DFT results

crystal; space group; case; theory; Bader charge of Pd (in the lowest state) [e]; magnetic moment of Pd (in the lowest state) [μB]; relaxation volume (in the lowest state) [Å³]; shortest Pd-W distance (in the lowest state) [Å]; shortest Pd-N distance (in the lowest state) [Å]
tetragonal ditungsten nitride; I41/amd; Pd diffusing interstitially; DFT-r2SCAN; -0.89; 0; 22.9; 2.33; 2.81